{"compound": "(010) Sr(N3)2 surface", "space_group": "No. 70", "system": "outermost layer 2 N, subsurface SrN2, from the bulk band edges", "method": "r2SCAN", "ionization energy [eV]": 6.19}